First-principles data

Calculations on ReIn24As7Se24 (space group No. 1) with HSE06 yield a calculated smallest direct gap of 0.95 eV.

With r2SCAN, we obtain for ordered CuInSe0.5S1.5 (space group No. 5) a total magnetic moment per atom of 0.00 μB per atom.

With r2SCAN, we obtain for ordered In0.25Al0.75Sb (space group No. 215) a volume per atom of 30.8 Å^3/atom.

Calculations on Zn16PtSi15O48 (space group P1) with HSE06 yield a calculated electronic band gap of 2.62 eV.